DFT results

| compound | space group | case | functional | remark | substitution energy E_sub [eV] |
|---|---|---|---|---|---|
| tetragonal AgInSe2 | - | Hg(In), sublattice concentration 1/10 | BEEF-vdW | - | 1.75 |
| tetragonal Ag-Ga-Sn compound Ag12Ga3Sn | No. 123 | Si(Ga) (site 2 of 2), sublattice concentration 1/6 | DFT-r2SCAN | - | 0.88 |
| monoclinic InSbF6 | No. 12 | Pb(In), sublattice concentration 1/4 | r2SCAN-L | doubtful: it includes the strain energy of another functional's geometry | 1.63 |
| tetragonal YbRh2Si2 (ytterbium rhodium silicide) | No. 139 | Fe(Rh), sublattice concentration 1/10 | r2SCAN+rVV10 | - | 1.70 |
| C40 CrSi2 | - | Ag(Si), sublattice concentration 1/18 | DFT-HSE06 | doubtful: a missing or small moment may come from starting with too little spin, or none | 3.74 |
| orthorhombic ScGe2 (scandium germanide) | No. 63 | Al(Ge) (next to 2 Ge and 6 Sc), sublattice concentration 1/36 | AM05 | doubtful: it includes the strain energy of another functional's geometry | 0.72 |
| cubic Bi4Si3O12 | No. 220 | Hf(Bi), sublattice concentration 1/8 | SevenNet-l3i5 (machine-learned potential) | - | -5.18 |
| tetragonal Ti-In-Al compound Ti3InAl2 | No. 123 | vanadium replacing Ti (next to 8 Al and 4 Ti), sublattice concentration 1/12 | PET-OMAD-S (machine-learned potential) | - | 0.60 |
| Nb6SnSe8 | P-3 | Cl substituting for Se (6-fold site), 1 in 16 | DFT-PBEsol | - | 0.75 |
| hexagonal Sc3GeN2 | No. 194 | O(N), sublattice concentration 1/12 | MACE-MPA-0 (machine-learned potential) | - | -2.21 |
| pyrite-type PdN2 | Pa-3 | Ir substituting for Pd, 1 in 16 | DFT-HSE06 | doubtful: it includes the strain energy of another functional's geometry | 0.83 |
| K2H6PbO6 | R-3 | Se substituting for O, 1 in 24 | MACE-MPA-0+D3(BJ) (machine-learned potential) | - | 2.94 |
| Ge3Si5 | I-42m | Sn substituting for Ge (site 1 of 2), 1 in 24 | DFT-r2SCAN | - | 0.50 |
| orthorhombic TaNb2WS8 (tantalum niobium tungsten sulfide) | No. 25 | Sb(S) (next to 1 Nb and 2 Ta), sublattice concentration 1/16 | rev-vdW-DF2 | doubtful: it includes the strain energy of another functional's geometry | 2.48 |
| Ba2LaIrO6 | R-3 | N substituting for O, 1 in 18 | DFT-HSE06 | doubtful | 3.78 |
| monoclinic Ga3AlPAs3 | No. 7 | Sn(Al), sublattice concentration 1/4 | TM | doubtful: it includes the strain energy of another functional's geometry | 0.95 |